At the r2SCAN meta-GGA level, diamond (Fd-3m) with As_C defects at a concentration of 5.5×10²¹ cm⁻³ (site fraction 3.12%) (periodic array of neutral dopants, at the undoped r2SCAN lattice) (remark: the same calculation in HSE06 missed its lab check) shows a relative shift in the optical (conductivity) effective mass caused by the spin–orbit interaction (undoped host, rigid-band model, matched electron concentration) of 0.0 %.
At the r2SCAN meta-GGA level, InN:Te (P6₃mc) with [Te] = 4.5×10²⁰ cm⁻³ (1.39% of N sites) (periodic array of neutral dopants, at the undoped r2SCAN lattice) (remark: the same calculation in HSE06 missed its lab check) shows a relative shift in the optical (conductivity) effective mass caused by the spin–orbit interaction (undoped host, rigid-band model, matched electron concentration) of 0.0 %.
According to r2SCAN meta-GGA, Zn2SnO4 (P4122) with substitutional F_O on 1.56% of O sites, 7.7×10²⁰ /cm³ (periodic array of neutral dopants, site beside 3 Zn and 1 Sn, at the undoped r2SCAN lattice, site symmetry 1) (remark: the same calculation in HSE06 missed its lab check; another form is close in energy, and other methods may prefer it) has a relative shift in the optical (conductivity) effective mass caused by the spin–orbit interaction (undoped host, rigid-band model, matched electron concentration) of 0.0 %.
According to r2SCAN meta-GGA, cubic BN (F-43m) with C on 6.25% of the N sites (5.3×10²¹ cm⁻³) (periodic array of neutral dopants, at the undoped r2SCAN lattice) (remark: the same calculation in HSE06 missed its lab check) has a spin-orbit-induced change in the Drude effective mass of the dopant-free host with the same number of holes in rigid bands of 0.0 %.
At the r2SCAN meta-GGA level, Zn2SnO4 (P4122) with substitutional H_O on 1.56% of O sites, 7.7×10²⁰ /cm³ (periodic array of neutral dopants, site beside 3 Zn and 1 Sn, at the undoped r2SCAN lattice, site symmetry 1) (remark: the same calculation in HSE06 missed its lab check) shows a relative shift in the optical (conductivity) effective mass caused by the spin–orbit interaction (undoped host, rigid-band model, matched electron concentration) of 0.0 %.